First-principles data

- hilgardite-type Pb2B5O9I: r²SCAN 6s-projected electron count per Pb site in the occupied bands 1.9, VBM-referenced center of mass of the occupied Pb 6s partial DOS -5.75 eV, 6p-projected electron count per Pb site in the occupied bands 1.0, VBM-referenced center of mass of the occupied Pb 6p partial DOS -3.08 eV, 2p-projected electron count per B site in the occupied bands 1.1, VBM-referenced center of mass of the occupied B 2p partial DOS -5.94 eV
- TiNbMo in #42: r²SCAN spectral width of the hyperbolic regime 0.00 eV, average interband dielectric loss factor ε″ over the 800–2500 nm band 57
- filled skutterudite PrFe4As12: r²SCAN Pr 5d projected DOS at the Fermi level (states/eV per Pr atom) 0.073, Fe 3d projected DOS at the Fermi level (states/eV per Fe atom) 0.95, As 4s projected DOS at the Fermi level (states/eV per As atom) 0.007, As 4p projected DOS at the Fermi level (states/eV per As atom) 0.12
- CsK2MnCl6 in #14: r2SCAN+U+rVV10 nearest-neighbour Mn–Cl distance 2.32 angstrom, nearest-neighbour K–Cl distance 3.05 angstrom, nearest-neighbour Cs–Cl distance 3.31 angstrom
- CaCu2O2 in #141: GW (G0W0@r2SCAN) Z_VBM 0.68, quasiparticle residue at the bottom of the conduction band 0.79
- RbWOBr4 in #12: HSE calculated min. direct gap 1.21 eV
- MgPd5Al in P4/mmm: r²SCAN average Bader charge of Mg 1.61 e, average Bader charge of Pd -0.72 e, average Bader charge of Al 1.99 e
- Ir2Sn3 in #15: r²SCAN ΔEf -0.2 eV atom⁻¹
- Sr4In3Ge in #25: r²SCAN nearest-neighbour In–Ge distance 2.89 angstrom, distance between nearest indium atoms 2.96 angstrom, nearest-neighbour Sr–Ge distance 3.39 angstrom, nearest-neighbour Sr–In distance 3.42 angstrom
- CaYbI4 in #12: r2SCAN+rVV10 energy spacing of the two uppermost valence bands 0.00 eV
- Ba4BiTe3 in Pm-3m: HSE max abs(m) in Bi atomic spheres 0.52 μ_B
- SrRh3B2 in #191: r²SCAN elastic stiffness C11 344 GPa, elastic stiffness C12 134 GPa, elastic stiffness C13 105 GPa, elastic stiffness C33 399 GPa, elastic stiffness C44 94.4 GPa